DFT results

WMoO6 (Amm2), +2% biaxial strain in the (001) plane by PBEsol -> energy relative to the unstrained structure 9.925 meV per atom, mean in-plane normal stress in the tension-positive convention 5.669 GPa
CuAu-ordered GaAlAs2 (P-4m2, no. 115) by PBE -> computed band gap Eg 1.03 eV
8H-ZnS, -0.75% uniaxial strain along [0001] by HSE06@PBE -> computed Eg (direct) 3.182 eV [experiment: unstrained ZnS (8H, P63mc): band gap 3.83 eV]
SnSSe (C2), C2 order by MS2 (remark: doubtful: it includes the strain energy of another functional's geometry) -> ΔHf -0.36 eV per atom
Mg3ZnS4 (Pm-3m), -2.25% biaxial strain in the (001) plane by PBE -> atomic volume 17.3 Å³ per atom
Cd2Zn3S4Se (R3m, no. 160) by r2SCAN -> effective mass of electrons 0.17 m₀
SnGe5Se6 (Pm, no. 6) by HSE06 (remark: doubtful: the step to a band edge, which was taken from another method's bands, may not hold here) -> computed Eg (direct) 0.413 eV
Mn2SeTe (R3m, no. 160) by PBE (remark: not the ground state) -> mean carrier speed at the Fermi energy 1.652 10⁵ m/s, largest on-site spin moment 4.380 Bohr magnetons
Fe4CoPdNi2 (Amm2, no. 38) by PBEsol -> longest center-to-vertex distance in the Fe coordination polyhedron 2.616 Å
HfWNbC3 (P3m1, no. 156) by PBEsol -> D(E) averaged from about 0.2 eV below to about 0.2 eV above EF 0.356 states/eV per atom
Mn2FeNi (P4mm, no. 99), +4.5% uniaxial strain along [100] by SevenNet-l3i5 (machine-learned potential) -> energy relative to the unstrained structure 14.26 meV per atom, uniaxial stress (tension positive) 8.122 GPa
α-Al2O3 (R-3c), -1.2% biaxial strain in the (0001) plane by LDA -> energy relative to the unstrained structure 4.760 meV per atom, mean in-plane normal stress in the tension-positive convention -7.397 GPa
Ta3VO10 (Pm, no. 6) by PBEsol (remark: without LO-TO splitting) -> maximum zone-center phonon frequency (no LO-TO splitting) 985 cm^-1
Pb3C2Ge (P3m1), at 3 GPa by LDA -> atomic volume 19.8 Å³ per atom
V2CO (P-6m2, no. 187) by BLYP (remark: doubtful: it includes the strain energy of another functional's geometry) -> ΔHf -1.23 eV per atom
Co2Cu3Al3 (P-6m2, no. 187) by PBEsol -> D(E) averaged from about 0.2 eV below to about 0.2 eV above EF 0.667 states/eV per atom, largest on-site spin moment 0.000 Bohr magnetons